| Crystal | Functional | Remark | Result |
|---|---|---|---|
| HF in the presence of trifluoroacetic acid (TFA) at 200 °C and 3000 Pa | PBE-D3 | the pressure is the additive's, beside 1,000 Pa of HF | saddle-point energy with the helper on the nitride surface -0.64 eV; fractional contribution of the additive to the nitride etch rate 0.96; log10 of the nitride etching rate in nm min⁻¹ 0.76; log₁₀ of the selectivity S for nitride 5.14 |
| HF in the presence of O=C(O)C(F)(F)C(F)(F)F at 20000 Pa and 235 °C | PBE-D3 | the pressure is the additive's, beside 1,000 Pa of HF | saddle-point energy with the helper on the nitride surface -0.66 eV; fractional contribution of the additive to the nitride etch rate 0.96; ETS (additive-assisted, on oxide) 0.04 eV; log10 of the nitride etching rate in nm min⁻¹ 0.75; log₁₀ of the selectivity S for nitride 4.48 |